Computed values

When cleavage fracture on (100) planes in RhAl (rhodium aluminide) (#221) is calculated with r²SCAN (remark: this method missed its lab check; r2SCAN probably overstates the clean faces' magnetism; leaves out plastic flow and lattice trapping), the K_Ic (Griffith) is 1.26 MPa m^0.5.